Calculated properties

[HSEsol] CuAuSn [I4/mmm], In substituting for Au, 1 in 10: density of states within about 0.4 eV of the Fermi energy = 0.254 states/eV per atom
[r2SCAN] RhPt₂Cu₈ [C2/m], neutral copper-site vacancy (site 1 of 4), calculated in a cell of 33 atoms: density of states within about 0.4 eV of the Fermi energy = 0.547 states/eV per atom
[r2SCAN] ZrTaC [P2/m]: density of states within about 0.4 eV of the Fermi energy = 0.580 states/eV per atom, formation energy referenced to the P-3m1 phases of Zr₂C and Ta₂C = 42.39 meV atom⁻¹
[SCAN+rVV10] HfIrGa₅ [P4/mmm]: density of states within about 0.4 eV of the Fermi energy = 0.344 states/eV per atom
[r2SCAN] Mn₅Fe₃ [Cmmm] (remark: doubtful: the cell may not be fully relaxed): density of states within about 0.4 eV of the Fermi energy = 0.976 states/eV per atom, spin polarization around the Fermi energy = -13.41 %, largest local spin magnetic moment μ_spin = 3.402 Bohr magnetons
[HSE06] ScHf₂Pt₉ [P4/mmm], neutral hafnium-site vacancy, calculated in a cell of 24 atoms: density of states within about 0.4 eV of the Fermi energy = 0.517 states/eV per atom
[r2SCAN] TiNbWAl [F-43m], neutral tungsten antisite on the niobium site, calculated in a cell of 32 atoms: density of states within about 0.4 eV of the Fermi energy = 0.699 states/eV per atom
[vdW-DF2] Ni₂In₃ [P-3m1], indium-site yttrium (6-fold site), x_Y = 11.1%: density of states within about 0.4 eV of the Fermi energy = 0.435 states/eV per atom